Computed values

| formula | space group | system | method | ΔE_sub [eV] |
|---|---|---|---|---|
| rutile germanium oxide | P4₂/mnm | Pb_Ge, 1 in every 8 substituted | HSE06 | 4.1 |